First-principles data

AgBi2InS5 (C2/m) by r2SCAN (remark: without LO-TO splitting) → highest-frequency Γ mode without LO–TO splitting 321 1/cm
Mg2GaAl3C4 (P-3m1) by HSE06 (remark: without LO-TO splitting) → highest-frequency Γ mode without LO–TO splitting 735 1/cm